{"formula": "non-crystalline InGaZnO4 formed by cooling at 3 kelvin per picosecond", "case": "O atom (bonded to 1 In, 1 Ga and 1 Zn; 3.60 Å from the defect) at interstitial H (charge -1; as H on metal; nearest metals In at 1.9 Å, In at 2.0 Å, Ga at 2.7 Å, Ga at 2.8 Å and Zn at 3.0 Å)", "xc": "HSE06 on r²SCAN geometries", "remark": "such values missed their lab check; a learned potential made the glass; usually not the lowest form at this charge", "nuclear quadrupole coupling constant C_Q of ¹⁷O [MHz]": 5.94}